compound & system & theory & remark & result \\
\hline
GaN capped with SiO2 on its polar surfaces & added Si atom (bonded to 3 N at 1.76 to 1.80 Å; 0.9 Å into the GaN from the interface at the Ga face (0001) of GaN) at a Ga dangling bond (backed by three N) with Si in place of the Ga (charge +1; spin moment 1 μB; 0.9 Å into the GaN from the interface at the Ga face (0001) of GaN) in a stack & HSE06 ΔSCF & atoms' shifts narrowly missed their lab check; one small model of the interface; the mean of any spin-split line; the frozen core made Si's shifts 12% too large in test molecules; includes this model's interface dipole & Si 2p core-level shift with respect to the mean binding energy in the interior of a-SiO2 without the defect -0.75 eV \\
SiO2 on InGaZnO4 (both amorphous, model 2) & Si atom (bonded to 1 F at 1.58 Å and 3 O at 1.62 to 1.64 Å; bonded to the added F; 0.9 Å into the amorphous SiO2 from the interface) at an O vacancy with added 2 F (charge 0; at the interface) in a stack & HSE06 ΔSCF & atoms' shifts narrowly missed their lab check; one small model of the interface; the frozen core made Si's shifts 12% too large in test molecules & Si 2p binding energy shift with respect to the same atom without the defect 0.62 eV \\
SiO2/Si3N4 interface & Si atom (bonded to 3 O at 1.63 to 1.67 Å and 1 Si at 2.48 Å; 1.3 Å from the defect's centre; 5.3 Å into the amorphous SiO2 from the other interface) at an O vacancy (charge 0; 5.1 Å into the amorphous SiO2 from the interface) in a stack & PBEsol ΔSCF on HSE06 geometries & atoms' shifts narrowly missed their lab check; one small model of the interface; the frozen core made Si's shifts 12% too large in test molecules & Si 2p binding energy shift with respect to the same atom without the defect -0.54 eV; Si 2p chemical shift due to initial-state effects, relative to the same atom in the defect-free system -0.04 eV; final-state contribution to the Si 2p core-level shift relative to the same atom without the defect -0.50 eV \\
Si4O5N2 on Si(001) & Si atom (bonded to 1 H at 1.53 Å, 1 O at 1.64 Å and 2 Si at 2.35 to 2.38 Å; 2.2 Å from the defect's centre; 1.0 Å into the Si from the interface) at a regular Si-Si bond with added F (charge 0; spin moment 1 μB; 0.9 Å into the Si from the interface) in a stack & HSE06 ΔSCF & atoms' shifts narrowly missed their lab check; one small model of the interface; the mean of any spin-split line; a bond of the stack has broken; the frozen core made Si's shifts 12% too large in test molecules & Si 2p binding energy shift with respect to the same atom without the defect -0.20 eV \\
SiO2 on the (001) surface of Si0.75Ge0.25 constrained in plane to the silicon lattice & Si atom (bonded to 4 Si at 2.34 to 2.62 Å; 2.1 Å from the defect's centre; 3.4 Å into the Si0.75Ge0.25 from the interface) at a Ge vacancy (charge -1; spin moment 1 μB; 2.1 Å into the Si0.75Ge0.25 from the interface) in a stack & HSE06 ΔSCF & atoms' shifts narrowly missed their lab check; one small model of the interface; the alloy is an ordered stand-in; the mean of any spin-split line; the frozen core made Si's shifts 12% too large in test molecules & Si 2p binding energy shift with respect to the same atom without the defect -0.91 eV \\
HfO2/SiO2 gate stack on Si(001) & Si atom (bonded to 3 O at 1.66 to 1.84 Å and 1 Hf at 2.80 Å; 1.3 Å from the defect's centre; 0.7 Å into the amorphous SiO2 from the SiO2/HfO2 interface nearest the channel's upper face) at an O vacancy (charge 0; 0.1 Å into the amorphous HfO2 from the SiO2/HfO2 interface nearest the channel's upper face) in a stack & r²SCAN ΔSCF on HSE06 geometries & atoms' shifts narrowly missed their lab check; one small model of the interface; includes a wider rearrangement of the stack; atoms move off their sites; a final state kept from drawing electrons into an empty level; the frozen core made Si's shifts 12% too large in test molecules; includes this model's interface dipole & Si 2p XPS chemical shift from the mean binding energy inside the defect-free silicon 2.66 eV \\
Hf0.5Zr0.5O2/SiO2 gate stack on Si(001) & Si atom (bonded to 3 O at 1.62 to 1.65 Å and 1 Si at 2.42 Å; 1.6 Å from the defect's centre; 2.6 Å into the amorphous SiO2 from the Si/SiO2 interface at the channel's lower face) at an O vacancy (charge 0; 2.3 Å into the amorphous SiO2 from the SiO2/Hf0.5Zr0.5O2 interface nearest the channel's lower face) in a stack & PBEsol ΔSCF on HSE06 geometries & atoms' shifts narrowly missed their lab check; one small model of the interface; includes a wider rearrangement of the stack; the frozen core made Si's shifts 12% too large in test molecules; includes this model's interface dipole & Si 2p XPS chemical shift from the mean binding energy inside the defect-free silicon 2.70 eV; initial-state Si 2p CLS vs. the mean line of the defect-free Si interior 1.18 eV; final-state contribution to the Si 2p core-level shift relative to the mean line inside defect-free Si 1.52 eV \\
4H-silicon carbide & H_i–O_C pair, 4H polytype, charge -1, on the C site with 4 Si at 1.89 Å, atom: Si with 1 H at 1.63 Å, 1 O at 1.70 Å and 3 C at 1.86 to 1.94 Å, 1.6 Å from the defect & PBEsol ΔSCF on r²SCAN geometries & such values missed their lab check; the frozen core may make Si's shifts 10 to 20% too large & Si 2p binding energy shift with respect to the corresponding site in the pristine bulk -0.02 eV; Si 2p XPS chemical shift vs. the mean of all silicon sites in the defect-free crystal 0.00 eV \\
a-HfO2/a-SiO2 stack & Si atom (bonded to 4 O at 1.58 to 1.72 Å; 4.2 Å from the defect's centre; 0.9 Å into the amorphous SiO2 from the interface) at interstitial H (charge +1; 0.9 Å into the amorphous SiO2 from the interface) in a stack & PBEsol ΔSCF on HSE06 geometries & atoms' shifts narrowly missed their lab check; one small model of the interface; the frozen core made Si's shifts 12% too large in test molecules & Si 2p binding energy shift with respect to the same atom without the defect 0.28 eV; Si 2p chemical shift due to initial-state effects, relative to the same atom in the defect-free system 0.27 eV; final-state contribution to the Si 2p core-level shift relative to the same atom without the defect 0.01 eV \\
Si3N4/Si(111) & Si atom (bonded to 4 N at 1.66 to 1.82 Å; 2.3 Å from the defect's centre; 4.6 Å into the amorphous Si3N4 from the interface) at interstitial H (charge +1; 3.3 Å into the amorphous Si3N4 from the interface) in a stack & HSE06 ΔSCF & atoms' shifts narrowly missed their lab check; one small model of the interface; the frozen core made Si's shifts 12% too large in test molecules; includes this model's interface dipole & Si 2p XPS chemical shift from the mean binding energy inside the defect-free silicon 3.27 eV \\
ZrO2/SiO2 on Si(001) & Si atom (bonded to 3 Si at 2.39 to 2.44 Å; 0.0 Å from the defect's centre; 0.2 Å into the Si from the Si/SiO2 interface at the channel's upper face) at a Si dangling bond (backed by three Si) (charge -1; 0.2 Å into the Si from the Si/SiO2 interface at the channel's upper face) in a stack & r²SCAN ΔSCF on HSE06 geometries & atoms' shifts narrowly missed their lab check; one small model of the interface; the frozen core made Si's shifts 12% too large in test molecules & Si 2p binding energy shift with respect to the same atom without the defect -1.46 eV \\
SiO2/Si(110) & Si atom (bonded to 3 Si at 2.35 to 2.39 Å and 1 As at 2.45 Å; bonded to the added As; 0.9 Å into the Si from the interface) at a Si dangling bond (backed by two O and one Si) with As in place of the Si (charge 0; 1.5 Å into the amorphous SiO2 from the interface) in a stack & r²SCAN ΔSCF on HSE06 geometries & atoms' shifts narrowly missed their lab check; one small model of the interface; the frozen core made Si's shifts 12% too large in test molecules & Si 2p binding energy shift with respect to the same atom without the defect 0.12 eV \\